First-principles data

Q: What does HSE06 give for beta-WSi2 (uniaxial [1-100] strain of +1%, laterally clamped)?
A: The computed band-gap energy is 0.44 eV.
Measurements on WSi2 (hexagonal, P6222) find a band gap of 0.4 eV (film, from temperature dependence of resistivity, resistivity versus temperature).